Simulation summary

1. substitutionally Sb-doped MgZnO2 (Pmc21, 6.25% of Zn sites, 1.3×10²¹ cm⁻³), ordered (non-random) alloy, ordered array of neutral dopants, undoped-host r2SCAN cell, site point group Cs, SOC off: LAK on r2SCAN geometries (remark: the same calculation in HSE06 missed its lab check; another form is close in energy, and other methods may prefer it) conductivity effective mass along a for the undoped host with rigid bands filled to the same electron concentration 0.496 m_e, optical mass for E ∥ b in the rigid-band model of the undoped crystal at matched electron density 0.514 m_e, optical effective mass for E ∥ c (pure host, rigid bands, equal electron count) 0.505 m_e
2. β-Ga2O3 (C2/m) with I on 5.56% of the O sites (3.2×10²¹ cm⁻³), periodic array of neutral dopants, site beside 3 Ga (1 of them tetrahedral), at the undoped r2SCAN lattice, no spin-orbit coupling: r²SCAN (remark: the same calculation in HSE06 missed its lab check) conductivity effective mass along a for the undoped host with rigid bands filled to the same electron concentration 0.625 m_e, optical mass for E ∥ b in the rigid-band model of the undoped crystal at matched electron density 0.583 m_e, m*_opt ⊥ ab (rigid-band model of the undoped host at the same electron density) 0.574 m_e